Calculated properties

According to DFT-PBEsol, a (101̄0) slab of tantalum nitride (thickness of about 8 Å, with substitution of the outermost Ta by Ru) has an average distance from each atom to its closest neighbor of 2.034 Å, a thickness d from the bottommost to the topmost atom of 5.460 Å and a nearest-neighbour distance from a substitution site to the rest of the slab of 2.009 Å.
According to DFT-PBE, zincblende gallium nitride(110) (space group F4̄3m, #216) (d_slab = 9.6 Å) has an average distance from each atom to its closest neighbor of 1.925 Å, a separation of the film's two opposite outermost atomic planes of 8.114 Å and a closest atom–atom distance of 1.863 Å.
At the DFT-PBE level, W₂SiGe₃(010) (space group Amm2, #38) (d_slab = 4.7 Å) shows an average distance from each atom to its closest neighbor of 2.605 Å, a separation of the film's two opposite outermost atomic planes of 3.528 Å and a closest atom–atom distance of 2.456 Å.
According to DFT-PBE, CuCo(112̄0) (space group R3̄m, #166) (d_slab = 5.0 Å) has an average distance from each atom to its closest neighbor of 2.403 Å, a separation of the film's two opposite outermost atomic planes of 3.734 Å and a closest atom–atom distance of 2.350 Å.
At the DFT-PBEsol level, C11b PdZr₂(100) (d_slab = 8.3 Å) shows an average distance from each atom to its closest neighbor of 2.792 Å, a separation of the film's two opposite outermost atomic planes of 6.446 Å and a closest atom–atom distance of 2.750 Å.
At the DFT-PBEsol level, the (11-20) surface of In2GaN3 (space group P3m1) (3.4 Å film) shows an average distance from each atom to its closest neighbor of 1.937 Å, a separation of the film's two opposite outermost atomic planes of 1.980 Å and a closest atom–atom distance of 1.839 Å.
According to DFT-PBEsol, Cs₄PF(100) (space group Pmn2₁, #31) (d_slab = 8.5 Å) has an average distance from each atom to its closest neighbor of 2.923 Å, a separation of the film's two opposite outermost atomic planes of 7.841 Å and a closest atom–atom distance of 2.769 Å.
At the DFT-PBEsol level, a (110) slab of strontium fluoride (thickness of about 8 Å, with substitution of the outermost Sr by Ba) shows an average distance from each atom to its closest neighbor of 2.480 Å, a thickness d from the bottommost to the topmost atom of 6.230 Å and a nearest-neighbour distance from a substitution site to the rest of the slab of 2.514 Å.
At the DFT-PBE level, titanium dioxide(101̄1) (space group P3₁21, #152) (d_slab = 3.9 Å) shows an average distance from each atom to its closest neighbor of 1.882 Å, a separation of the film's two opposite outermost atomic planes of 2.020 Å and a closest atom–atom distance of 1.878 Å.
At the DFT (r2SCAN) level, Ge₂BiSbTe₅(010) (space group Cm, #8) (d_slab = 9.1 Å) shows an average distance from each atom to its closest neighbor of 2.781 Å, a separation of the film's two opposite outermost atomic planes of 6.119 Å and a closest atom–atom distance of 2.684 Å.
According to PBE+D3(BJ), a sheet of WTiMo2Te8 (space group Pm) (1 layer) has an average distance from each atom to its closest neighbor of 2.735 Å, a thickness d from the bottommost to the topmost atom of 10.70 Å, an a-axis length of 3.424 Å and a b lattice parameter of 6.404 Å.
According to DFT (r2SCAN), CdAu₂Ca(110) (space group Fm3̄m, #225) (d_slab = 9.7 Å) has an average distance from each atom to its closest neighbor of 2.940 Å, a separation of the film's two opposite outermost atomic planes of 7.871 Å and a closest atom–atom distance of 2.906 Å.
According to DFT-PBEsol, Zr₃Hf₂C₂N₃(010) (space group Immm, #71) (d_slab = 4.6 Å) has an average distance from each atom to its closest neighbor of 2.194 Å, a separation of the film's two opposite outermost atomic planes of 2.436 Å and a closest atom–atom distance of 2.123 Å.
According to DFT-PBE, ZnCo(101̄0) (space group P6₃/mmc, #194) (d_slab = 6.8 Å) has an average distance from each atom to its closest neighbor of 2.453 Å, a separation of the film's two opposite outermost atomic planes of 5.084 Å and a closest atom–atom distance of 2.346 Å.
At the rev-vdW-DF2 level, a nanosheet of ZrSSe (space group P3m1, #156) (layer number N = 1) shows an average distance from each atom to its closest neighbor of 2.609 Å, a thickness d from the bottommost to the topmost atom of 3.030 Å and an a-axis length of 3.722 Å.
According to DFT-PBE, the (100) surface of Sn3Ge2 (space group P4/mbm) (4.0 Å film) has an average distance from each atom to its closest neighbor of 2.962 Å, a separation of the film's two opposite outermost atomic planes of 2.465 Å and a closest atom–atom distance of 2.859 Å.
At the DFT-PBEsol level, Ni₃Fe₂Mn(110) (space group Pmmm, #47) (d_slab = 6.1 Å) shows an average distance from each atom to its closest neighbor of 2.431 Å, a separation of the film's two opposite outermost atomic planes of 4.445 Å and a closest atom–atom distance of 2.394 Å.
According to DFT (LDA), BiInIr(110) (space group F4̄3m, #216) (d_slab = 9.1 Å) has an average distance from each atom to its closest neighbor of 2.709 Å, a separation of the film's two opposite outermost atomic planes of 7.156 Å and a closest atom–atom distance of 2.628 Å.
According to DFT-PBEsol, SnGeO₄(001) (space group P4̄2₁m, #113) (d_slab = 12.2 Å) has an average distance from each atom to its closest neighbor of 1.933 Å, a separation of the film's two opposite outermost atomic planes of 10.84 Å and a closest atom–atom distance of 1.872 Å.
At the DFT-PBE level, aluminum nitride(110) (space group F4̄3m, #216) (d_slab = 9.3 Å) shows an average distance from each atom to its closest neighbor of 1.861 Å, a separation of the film's two opposite outermost atomic planes of 7.786 Å and a closest atom–atom distance of 1.800 Å.
At the DFT-PBEsol level, NaK₄Cl₅(010) (space group Immm, #71) (d_slab = 9.2 Å) shows an average distance from each atom to its closest neighbor of 3.005 Å, a separation of the film's two opposite outermost atomic planes of 6.255 Å and a closest atom–atom distance of 2.822 Å.
According to DFT-PBEsol, Hg₅Se₂Te₃(112̄0) (space group R3m, #160) (d_slab = 4.5 Å) has an average distance from each atom to its closest neighbor of 2.655 Å, a separation of the film's two opposite outermost atomic planes of 2.965 Å and a closest atom–atom distance of 2.578 Å.
At the DFT-PBEsol level, the (110) surface of Ni2AuSn (space group Fm-3m) (8.6 Å film) shows an average distance from each atom to its closest neighbor of 2.592 Å, a separation of the film's two opposite outermost atomic planes of 6.976 Å and a closest atom–atom distance of 2.563 Å.
According to DFT-PBEsol, the (0001) surface of hcp Pb (space group P63/mmc) (14.6 Å film) has an average distance from each atom to its closest neighbor of 3.424 Å, a separation of the film's two opposite outermost atomic planes of 11.49 Å and a closest atom–atom distance of 3.420 Å.
At the DFT-PBE level, hafnium silicate(110) (space group I4₁/amd, #141) (d_slab = 9.4 Å) shows an average distance from each atom to its closest neighbor of 1.727 Å, a separation of the film's two opposite outermost atomic planes of 8.930 Å and a closest atom–atom distance of 1.630 Å.
At the DFT-PBEsol level, a (0001) film of Au2InGa2 (about 13 Å thick (on the ordered crystal's own axes), with Sn for the outermost Ga) shows an average distance from each atom to its closest neighbor of 2.706 Å, a thickness d from the bottommost to the topmost atom of 11.91 Å and a nearest-neighbour distance from a substitution site to the rest of the slab of 2.742 Å.
At the PBE+D3(BJ) level, a nanosheet of WTaSe₄ (space group C2/m, #12) (layer number N = 1) shows an average distance from each atom to its closest neighbor of 2.557 Å, a thickness d from the bottommost to the topmost atom of 3.409 Å, an a-axis length of 3.369 Å and a b lattice parameter of 5.841 Å.
According to DFT-PBE, PbGe(110) (space group F4̄3m, #216) (d_slab = 9.1 Å) has an average distance from each atom to its closest neighbor of 2.782 Å, a separation of the film's two opposite outermost atomic planes of 7.565 Å and a closest atom–atom distance of 2.759 Å.
At the DFT-PBEsol level, zincblende beryllium telluride(110) (d_slab = 9.9 Å) shows an average distance from each atom to its closest neighbor of 2.391 Å, a separation of the film's two opposite outermost atomic planes of 8.258 Å and a closest atom–atom distance of 2.362 Å.
According to DFT-PBEsol, the (010) surface of Hf2ZrCN2 (space group Imm2) (9.1 Å film) has an average distance from each atom to its closest neighbor of 2.178 Å, a separation of the film's two opposite outermost atomic planes of 6.910 Å and a closest atom–atom distance of 2.084 Å.
According to DFT-PBEsol, TiCs₂PCl(112̄0) (space group P6̄m2, #187) (d_slab = 4.3 Å) has an average distance from each atom to its closest neighbor of 2.922 Å, a separation of the film's two opposite outermost atomic planes of 2.415 Å and a closest atom–atom distance of 2.321 Å.
According to DFT-PBEsol, the (0001) surface of hexagonal La2O3 (space group P-3m1) (18.1 Å film) has an average distance from each atom to its closest neighbor of 2.416 Å, a separation of the film's two opposite outermost atomic planes of 16.26 Å and a closest atom–atom distance of 2.337 Å.